Relaxed structures from a DFT study of the gas-phase ligand exchange Ti(CH3)3Cl + Al(CH3)3 → Ti(CH3)4 + Al(CH3)2Cl

They can include metastable forms and fragments. Learned potentials proposed many of the starting structures.

The products' complex (1 Al, 6 C, 1 Cl, 18 H and 1 Ti atoms, singlet), relaxed in ωB97X-D3(BJ):
27
pbc="F F F"
Ti 0.213 1.086 -0.258
C 1.442 2.508 0.596
H 1.725 2.209 1.618
H 2.357 2.605 -0.014
H 0.919 3.478 0.627
C -1.337 1.633 0.988
H -1.778 2.534 0.522
H -0.96 1.91 1.985
H -2.114 0.861 1.095
C 0.023 2.063 -2.054
H 0.177 3.146 -1.932
H 0.796 1.666 -2.736
H -0.972 1.881 -2.493
Cl 2.075 -0.432 0.067
Al 0.268 -1.85 0.265
C -0.93 -0.865 -1.083
H -1.696 -0.084 -0.944
H -0.469 -0.73 -2.078
H -1.539 -1.784 -1.178
C -0.323 -1.661 2.121
H 0.324 -2.24 2.802
H -1.354 -2.035 2.259
H -0.313 -0.618 2.478
C 0.785 -3.552 -0.54
H 1.118 -3.431 -1.585
H 1.614 -4.026 0.013
H -0.052 -4.272 -0.542
